Simulation summary

Task: estimate the r²SCAN result for a neutral N interstitial defect (N(i)) in intermetallic SrMg11Ni (No. 2) (26-atom simulation cell).
Answer: maximum change in position of a host atom 0.176 Å

Task: estimate the r²SCAN result for a neutral O interstitial defect (O(i)) in Nb4B2SnGe (No. 187) (32-atom simulation cell).
Answer: maximum change in position of a host atom 0.534 Å

Task: estimate the r²SCAN result for the neutral As self-interstitial (As(i)) in Co4La2Ge3As (No. 99) (30-atom simulation cell).
Answer: maximum change in position of a host atom 1.235 Å

Q: What does PBEsol give for a neutral O interstitial defect (O(i)) in intermetallic FePd8 (No. 139) (27-atom simulation cell)?
A: The maximum change in position of a host atom is 0.344 Å.

Task: estimate the r²SCAN result for a neutral O interstitial defect (O(i)) in cesium zinc sulfide Cs2ZnS2 (No. 72) (30-atom simulation cell).
Answer: maximum change in position of a host atom 0.388 Å

Q: What does r²SCAN+rVV10 give for a neutral H interstitial defect (H(i)) in niobium tungsten molybdenum selenide NbWMo2Se8 (No. 8) (24-atom simulation cell)?
A: The maximum change in position of a host atom is 0.050 Å.

Q: What does r²SCAN give for a neutral B vacancy (next to 3 N) in B5N3P2 (Imm2) (70-atom cell)?
A: The maximum change in position of a host atom is 0.290 Å.

Q: What does PBEsol give for a neutral Ir vacancy defect (v(Ir)) (site 1 of 2) in lithium iridium silver oxide LiIr2AgO6 (No. 146) (40-atom simulation cell) (remark: doubtful: a reported test of magnetic order or of stability may not show what is said of it)?
A: The maximum change in position of a host atom is 1.050 Å.

Q: What does r²SCAN give for a neutral B vacancy defect (v(B)) (site 1 of 3) in titanium tungsten molybdenum boride Ti3WMo2B4 (No. 38) (30-atom simulation cell)?
A: The maximum change in position of a host atom is 0.071 Å.

Task: estimate the HSE06 result for a neutral O interstitial defect (O(i)) in Zn4S3Te (No. 8) (32-atom simulation cell).
Answer: maximum change in position of a host atom 0.545 Å

Q: What does r²SCAN give for a neutral H interstitial defect (H(i)) in rubidium sodium scandium bromide Rb2NaScBr6 (No. 87) (30-atom simulation cell)?
A: The maximum change in position of a host atom is 0.237 Å.

Task: estimate the r²SCAN result for a neutral O interstitial defect (O(i)) in intermetallic La3Co2Sn7 (No. 10) (24-atom simulation cell).
Answer: maximum change in position of a host atom 0.539 Å

Q: What does r²SCAN give for the neutral O self-interstitial (O(i)) in K2RbCsOI2 (No. 107) (35-atom simulation cell)?
A: The maximum change in position of a host atom is 0.700 Å.

Task: estimate the r²SCAN result for a neutral H interstitial defect (H(i)) in GeSiO4 (No. 109) (48-atom simulation cell).
Answer: maximum change in position of a host atom 0.203 Å

Task: estimate the r²SCAN result for the neutral P self-interstitial (P(i)) in tantalum niobium phosphide TaNb2P3 (No. 8) (48-atom simulation cell).
Answer: maximum change in position of a host atom 0.302 Å

Q: What does r²SCAN give for the neutral O self-interstitial (O(i)) in KH4MnO2Cl3 (No. 2) (44-atom simulation cell)?
A: The maximum change in position of a host atom is 0.595 Å.

Task: estimate the r²SCAN result for a neutral Cu interstitial defect (Cu(i)) in SnGeSi14 (No. 8) (48-atom simulation cell).
Answer: maximum change in position of a host atom 0.088 Å

Task: estimate the r²SCAN+D3(BJ) result for the neutral Te self-interstitial (Te(i)) in Sb6SSe3Te5 (No. 1) (30-atom simulation cell).
Answer: maximum change in position of a host atom 1.639 Å

Q: What does r²SCAN give for a neutral H interstitial defect (H(i)) in palladium gold antimonide Pd12Au3Sb (No. 123) (32-atom simulation cell)?
A: The maximum change in position of a host atom is 0.037 Å.

Task: estimate the PBEsol result for the neutral B self-interstitial (B(i)) in niobium iron boride Nb2FeB2 (No. 127) (30-atom simulation cell).
Answer: maximum change in position of a host atom 0.214 Å

Q: What does r²SCAN give for a neutral Sb interstitial in KSnSb (P63mc) (24-atom cell)?
A: The maximum change in position of a host atom is 1.563 Å.

Q: What does r²SCAN give for a neutral N interstitial in MgZr3N (Cmcm) (30-atom cell)?
A: The maximum change in position of a host atom is 0.123 Å.

Task: estimate the PBEsol result for the neutral Al self-interstitial (Al(i)) in cerium platinum aluminum germanide CePtAl4Ge2 (No. 166) (32-atom simulation cell).
Answer: maximum change in position of a host atom 0.187 Å

Task: estimate the r²SCAN result for a neutral O interstitial defect (O(i)) in strontium palladium indium germanide Sr2Pd3InGe4 (No. 115) (30-atom simulation cell).
Answer: maximum change in position of a host atom 0.256 Å

Task: estimate the r²SCAN result for a neutral H interstitial defect (H(i)) in SnGe14Si (No. 160) (48-atom simulation cell).
Answer: maximum change in position of a host atom 0.532 Å

Q: What does PBEsol give for a neutral Ar interstitial defect (Ar(i)) in sodium plutonium oxide Na3PuO4 (No. 69) (32-atom simulation cell)?
A: The maximum change in position of a host atom is 0.662 Å.

Task: estimate the r²SCAN+rVV10 result for a neutral O interstitial defect (O(i)) in SnGe2Te3 (No. 156) (24-atom simulation cell).
Answer: maximum change in position of a host atom 0.981 Å

Task: estimate the r²SCAN result for the neutral Ge self-interstitial (Ge(i)) in SnGe2Si2 (No. 44) (30-atom simulation cell).
Answer: maximum change in position of a host atom 0.231 Å

Task: estimate the r²SCAN result for a neutral O interstitial defect (O(i)) in intermetallic NaIn3 (No. 221) (32-atom simulation cell).
Answer: maximum change in position of a host atom 0.057 Å

Q: What does r²SCAN give for a neutral Ar interstitial defect (Ar(i)) in MnAcOTe2 (No. 12) (30-atom simulation cell) (remark: not the ground state)?
A: The maximum change in position of a host atom is 0.811 Å.

Q: What does PBEsol give for the neutral Tc self-interstitial (Tc(i)) in rubidium technetium fluoride Rb2TcF6 (No. 164) (27-atom simulation cell)?
A: The maximum change in position of a host atom is 1.118 Å.

Task: estimate the r²SCAN result for a neutral O interstitial defect (O(i)) in In4As3Sb (No. 1) (32-atom simulation cell).
Answer: maximum change in position of a host atom 0.493 Å